Simulation summary

| compound | space group | system | theory | remark | result |
|---|---|---|---|---|---|
| amorphous In-Ga-Zn oxide (In:Ga:Zn = 1:1:4) | - | Ga atom (neighbours O at 1.81, 1.82, 1.85 and 1.87 Å; nearest metal Zn at 3.10 Å), defect-free, quenched sample 6 | HSE06 ΔSCF on r²SCAN geometries | not checked against measurements; a learned potential made the glass | core-level Ga 2p binding-energy shift (relative to its element's mean in the defect-free film) -0.42 eV |
| amorphous In-Ga-O with In:Ga = 2:1 | - | In atom (bonded to 6 O; to 5 O without the defect; 3.30 Å from the defect) at an O vacancy holding one H (charge +1; as H on metal; the missing O was bonded to 4 In; nearest metals In at 2.0 Å, In at 2.3 Å, In at 2.4 Å, In at 2.5 Å and In at 3.3 Å) | r²SCAN | such values missed their lab check, which had only other elements; a learned potential made the glass; includes a lasting rearrangement of the glass | quadrupole coupling C_Q of ¹¹⁵In -222 MHz; field-gradient asymmetry η 0.59 |
| amorphous Ga-Zn-O with Ga:Zn = 2:1 | - | Ga atom (bonded to 5 O; to 4 O without the defect; 3.94 Å from the defect) at interstitial H (charge +1; as a hydroxyl; nearest metals Ga at 2.4 Å, Zn at 2.4 Å, Ga at 2.6 Å, Ga at 3.1 Å and Ga at 3.3 Å) | r²SCAN | not checked against measurements; a learned potential made the glass; without the cell's charged background, about 0.2 eV higher per unit of positive charge; with the core hole its sign may differ | initial-state Ga 1s binding-energy shift (relative to its element's mean in the defect-free film) 0.16 eV; initial-state Ga 1s binding-energy shift (relative to the same atom without the defect) 0.03 eV |
| amorphous InGaZnO4 with 6.9 OH per nm² | - | band of the antisymmetric C-H stretch of CH3 bonded to C (4 modes per cell) at the reacting site after the step O-AlMe(OiPr)* + H2O → O-Al(OH)(OiPr)* + CH4 (earlier: AlMe2(OiPr) monomer binds at O-H and loses Me as CH4), 1.2 nm² cell | PBEsol | one small patch, and a learned potential made the glass; the product may have lower forms | mean length of the stretching bonds 1.104 Å |
| ZrO₂ on SiO₂/Si(001) | - | Si atom (bonded to 1 O at 1.68 Å and 3 Si at 2.39 to 2.49 Å; 1.3 Å from the defect's centre; 0.3 Å into the Si from the Si/SiO2 interface at the channel's upper face) at an O vacancy (charge 0; 0.1 Å into the amorphous SiO2 from the Si/SiO2 interface at the channel's upper face) in a stack | PBEsol ΔSCF on HSE06 geometries | atoms' shifts narrowly missed their lab check; one small model of the interface; the frozen core made Si's shifts 12% too large in test molecules | core-level Si 2p binding-energy shift (relative to the mean line inside the Si without the defect) 1.22 eV; initial-state part of the Si 2p shift (relative to the mean line inside the Si without the defect) 1.00 eV; final-state (screening) part of the Si 2p shift (relative to the mean line inside the Si without the defect) 0.22 eV |
| vacant O site near the junction of Si₂N₂O with the (001) surface of Si | - | 0.3 Å deep in the a-Si₂N₂O layer measured from interface 1, bonded to 2 Si | r²SCAN | one site in one model; one charge is only metastable; includes a wider rearrangement of the stack; not converged with the cell's size; the same calculation in HSE06 missed its lab check | transition level above valence band of Si (+2/0) -0.04 eV |
| otherwise clean Si₀.₅Ge₀.₅(001)(2×1) of an unrelaxed epilayer lattice-locked to silicon, −2.0% biaxial strain | - | reaction SH* → S* + H* (decomposition of an adsorbed fragment; the group's H moves to a surface Si atom that is two bonds from its site) at the two atoms of one dimer (Si-SH and Si-H), A = 2.36 nm² per surface cell | r²SCAN+rVV10 | this method missed its lab check on barriers; one random arrangement of the alloy; the reference surface relaxed to a lower form | activation barrier 0.63 eV; reverse barrier 0.45 eV |
| wurtzite aluminum nitride | - | Mg atom occupying an Al lattice site adjacent to a vacant N site, charge -1, spin 1/2, about Cs symmetry, nucleus: Al with 4 N at 1.88 to 1.89 Å, 3.04 Å from the atom with the most spin | HSE06 | the isotropic part lacks core polarization | isotropic ²⁷Al hyperfine coupling a 17.6 MHz; axial ²⁷Al hyperfine coupling b (A∥ = a + 2b) 1.45 MHz |
| a-In–Ga–Zn–O with cation ratio In:Ga:Zn = 4:1:1 | - | O atom (bonded to 3 In and 1 Zn; 3.38 Å from the defect) at interstitial H (charge -1; as a hydroxyl; nearest metals In at 2.6 Å, In at 2.7 Å, In at 2.7 Å, In at 2.7 Å and In at 2.7 Å) | r²SCAN | not checked against measurements; a learned potential made the glass; the structure isn't a minimum in HSE06; it may ionize in a larger cell; metals trap two of the electrons, and in HSE06 such forms are almost never as stable as charge +1; without the cell's charged background, about 0.2 eV higher per unit of positive charge; with the core hole its sign may differ | initial-state O 1s binding-energy shift (relative to its element's mean in the defect-free film) 0.11 eV; initial-state O 1s binding-energy shift (relative to the same atom without the defect) -0.04 eV |
| B substituting for W in amorphous W₅₀Si₂₀N₃₀ | - | averaged over sites | r²SCAN | not checked against measurements; a learned potential made the glass; some hops don't start from their lowest state; the glass settled further at some sites; sites were chosen for an easy hop of the host's atom | barrier to hop into a neighbouring W vacancy 1.56 eV |
| monoclinic (P21/c) HfO2 with Mg on 6.25% of the cation sites and Nb on 12.5% of the cation sites | - | stress-free, one quasi-random Hf26Nb4Mg2O64 cell | r²SCAN+rVV10 | - | density 9.345 g/cm³; effective polar phonon frequency 341 cm-1 |
| titanium disilicide (TiSi₂) | Fddd, #70 | sulfur atoms randomly occupying silicon lattice sites, 6.2 defects per 100 lattice sites, i.e. 9% of the Si sublattice, static lattice, directionally averaged | LDA + Kubo-Greenwood on PBEsol geometries | over 15% unsure, as the sampled cells differ; the extrapolation to zero broadening is over 20% unsure | residual resistivity 40.8 μΩ cm; residual resistivity per defect concentration 6.6 μΩ cm per % of sites |
| hexagonal La2O3 | P-3m1 | Hf on La's site next to interstitial O, charge +2, spin 1/2, about C1 symmetry, nucleus: La with 8 O at 2.34 to 3.03 Å, 2.77 Å from the atom with the most spin | PBEsol on HSE06 geometries | - | net spin on the atom (in its Voronoi cell) -0.005 electrons |
| gaseous Pd(OH)(Me-amd) | - | name: (N,N'-dimethylacetamidinato)(hydroxo)palladium | B2GP-PLYP-D3(BJ)//ωB97X-D3(BJ) | not checked against measurements | adiabatic ionization energy 7.74 eV; vertical electron affinity 0.60 eV; adiabatic electron affinity 1.28 eV; anion vertical detachment energy 2.77 eV |
| a-In–Ga–Zn–O with cation ratio In:Ga:Zn = 1:3:2 | - | O atom (bonded to 1 In, 1 Ga and 2 Zn; 3.81 Å from the defect) at an O vacancy (charge 0; the missing O was bonded to 1 Ga and 3 Zn; nearest metals Zn at 1.2 Å, Ga at 1.4 Å, Zn at 3.0 Å, Zn at 3.2 Å and Ga at 3.2 Å) | r²SCAN | not checked against measurements; a learned potential made the glass; includes a lasting rearrangement of the glass; with the core hole its sign may differ | initial-state O 1s binding-energy shift (relative to its element's mean in the defect-free film) 0.40 eV; initial-state O 1s binding-energy shift (relative to the same atom without the defect) 0.35 eV |
| zinc-blende ZnSe | F-43m | Se on Zn's site, net spin 0 μB at charge 0 and 1 μB at charge -1 | HSE06 | such values missed their lab check | relaxation energy (charge 0, from the geometry of charge -1) 1.01 eV |
| orthorhombic (Pca2_1) ZrO₂(001) ferroelectric capacitor with Mo(110) electrodes at zero bias | - | 8 cation planes thick, bcc Mo strained to fit the film, abrupt single-domain model, polarization counted from cubic fluorite, with 1/2 O added and 1/2 H added for each outermost cation at its top interface, polarized toward the top interface | LDA on r²SCAN+rVV10 geometries | not checked against measurements | out-of-plane electric field in the film (negative if it opposes the polarization) -0.4 MV/cm |
| amorphous In-Zn-O with In:Zn = 1:3 | - | O atom (bonded to 1 In and 4 Zn; to 1 In and 3 Zn without the defect; 3.64 Å from the defect) at an O vacancy holding one H (charge -1; as H on metal; the missing O was bonded to 2 In and 2 Zn; nearest metals Zn at 1.9 Å, In at 1.9 Å, Zn at 2.1 Å, In at 2.4 Å and Zn at 2.7 Å) | HSE06 on r²SCAN geometries | such values missed their lab check; a learned potential made the glass; it may ionize in a larger cell; metals trap two of the electrons, and in HSE06 such forms are almost never as stable as charge +1 | quadrupole coupling C_Q of ¹⁷O 2.33 MHz |
| gas-phase reaction Pt(CO)3(PH3) → Pt(CO)2(PH3) + CO | - | - | a collision-limit estimate on ωB97M-V//PBE0-D3(BJ) | not checked against measurements | log10 of an upper bound on the high-pressure rate constant in s⁻¹ (200 °C) 12.3 |
| a-In–Ga–Zn–O with cation ratio In:Ga:Zn = 3:1:1 | - | In atom (bonded to 5 O and 1 H; to 6 O without the defect; 1.85 Å from the defect) at an O vacancy with one H 2.9 Å away (charge -1; as H on metal; the missing O was bonded to 2 In, 1 Ga and 1 Zn; the metals nearest to the vacant site are In at 1.4 Å, Ga at 1.7 Å, In at 2.5 Å, Zn at 2.5 Å and In at 3.6 Å) | r²SCAN | such values missed their lab check, which had only other elements; a learned potential made the glass; metals trap two of the electrons, and in HSE06 such forms are almost never as stable as charge +1 | quadrupole coupling C_Q of ¹¹⁵In 187 MHz; field-gradient asymmetry η 0.32 |
| amorphous In-Ga oxide (In:Ga = 1:2) | - | Ga atom (with a share of the trapped electrons; neighbours O at 1.86, 1.93 and 2.12 Å; nearest metal In at 2.74 Å; 1.73 Å from the defect) at an O vacancy holding one H (charge -1; as H on metal; the missing O was bonded to 1 In and 2 Ga; nearest metals Ga at 1.7 Å, Ga at 1.9 Å, In at 2.2 Å, In at 3.2 Å and Ga at 3.5 Å) | HSE06 ΔSCF on r²SCAN geometries | not checked against measurements; a learned potential made the glass; the structure isn't a minimum in HSE06; metals trap two of the electrons, and in HSE06 such forms are almost never as stable as charge +1; without the cell's charged background, about 0.2 eV higher per unit of positive charge | core-level Ga 2p binding-energy shift (relative to its element's mean in the defect-free film) -0.29 eV |
| C | Fd-3m | S on C's site next to S on C's site, charge -1, spin 1/2, about Cs symmetry, nucleus: C with 4 C at 1.54 to 1.56 Å, 3.97 Å from the atom with the most spin | r²SCAN on HSE06 geometries | - | net spin on the atom (in its Voronoi cell) 0.017 electrons |
| bare monoclinic-phase HfO₂ (001) substrate | - | surface Hf atom (bonded to 6 O; 0.9 Å below the adsorbate-free surface's top heavy atom) beside intact adsorbed Ru(EtCp)2, surface coverage 0.95 nm⁻² | r²SCAN on r²SCAN+rVV10 geometries | the surface is metastable, as it has a lower form; partly dissociated, with a bond stretched by over 18%; a bond of the surface opens; less sure, as electrons probably drifted into a level that the hole pulls down | Bader charge of Hf (with the core hole, counting its charge) 2.75 e |
| Al(N(CH3)2)2I adsorbed on Al/Cu-terminated η2-CuAl(001) (axes b < c < a) | - | - | rev-vdW-DF2 | this method missed its lab check on binding energies | harmonic free energy of adsorption at 10 Pa (200 °C) -1.61 eV; harmonic free energy of adsorption at 10 Pa (300 °C) -1.28 eV; harmonic free energy of adsorption at 10 Pa (400 °C) -0.95 eV |